{"compound": "La8Sb2Te4SeS", "space_group": "C2/m", "method": "DFT-PBEsol", "V/N [Å3/atom]": 31.2}
{"compound": "O₃Sr", "space_group": "Aea2, no. 41", "method": "r2SCAN+SOC", "V/N [Å3/atom]": 14.2}